First-principles data

amorphous InGaZnO4, metal with a share of the trapped electrons at interstitial H (charge -1; with two electrons trapped on metals); HSE06 on r2SCAN geometries (remark: such values missed their lab check, which had only other elements; a learned potential made the glass; some sites may ionize in a larger cell; some sites aren't minima in HSE06; most sites include a lasting rearrangement of the glass; most sites are probably less stable than at charge +1); size of the quadrupole coupling C_Q of ¹¹⁵In (mean over 68 sites where that is In) 287 MHz; size of the quadrupole coupling C_Q of ¹¹⁵In (lowest of 68 sites where that is In) 131 MHz; size of the quadrupole coupling C_Q of ¹¹⁵In (highest of 68 sites where that is In) 507 MHz; scatter (1σ) of the size of the quadrupole coupling C_Q of ¹¹⁵In (over 68 sites where that is In) 87 MHz; size of the quadrupole coupling C_Q of ¹¹⁵In (mean over the 19 sites where it's bonded to 3 O) 325 MHz